Calculated properties

(-112) twin domain boundary in β-Ga<sub>2</sub>O<sub>3</sub>; r²SCAN; minimum Ga-Ga distance: 2.68 Å; shortest Ga···O contact: 1.77 Å; minimum O-O distance: 2.53 Å